First-principles data

compound, space group, system, functional, average DOS within approximately ±0.2 eV of the Fermi level [states/eV per atom], average v_F [10⁵ m/s]
NbSiC2, R3m, +5.4% shear strain between [11-20] and [1-100], DFT-PBEsol, 0.472, 3.328